Computed values

1. Si: silicon with 1 C and 1 P added, and 3 Si removed, in charge state +1, structure 537e80: PBEsol energy relative to the starting structure -0.43 eV
2. HfO2: the (−111) surface of monoclinic HfO2 with 4 H added and 1 O removed, structure ac1a73: r2SCAN energy relative to the starting structure -0.43 eV